## SiN* + * → N* + Si* on Mo(110), with * a surface site
rev-vdW-DF2 results
remark: this method missed its lab check
activation energy from the adsorbed reactant: 0.30 eV

## splitting of CHCCHCHC* into co-products CCHCHC* and CH* on the (10-11) face of ruthenium
r2SCAN+rVV10//rev-vdW-DF2 results
remark: the same calculation in rev-vdW-DF2 missed its lab check
activation energy from the adsorbed reactant: 0.56 eV

## the reaction CH3* → CH2* + H* on Rh(111)
optB88-vdW//rev-vdW-DF2 results
remark: the same calculation in rev-vdW-DF2 missed its lab check
activation energy from the adsorbed reactant: 0.46 eV

## the reaction IrF6* → IrF5* + F* on Ir(111) precovered with 7.8 Si per nm², 1.03 nm² cell
RPBE//rev-vdW-DF2 results
remark: the surface itself rearranges; an adsorbed state may be short-lived; it may split as it lands; further bonds break past the saddle
activation energy from the adsorbed reactant: 0.00 eV

## the reaction SiClN(C(CH3)(NCH3))(CH3)* → Me-amd* + SiCl* on Ni-terminated δ-Ni2Si(100) (axes b < a < c), Me-amd: N,N'-dimethylacetamidinate
RPBE//rev-vdW-DF2 results
activation energy from the adsorbed reactant: 0.58 eV

## the reaction Mo((CH3)3CNH)((CH3)3CN)(NH3)* → Mo((CH3)3CN)2(NH3)* + H* on Mo/N-terminated β-Mo2N(001)
optB88-vdW//rev-vdW-DF2 results
remark: the same calculation in rev-vdW-DF2 missed its lab check; the program warned about an electronic state; the barrier may be too low, as DFT didn't follow the whole path
activation energy from the adsorbed reactant: 1.07 eV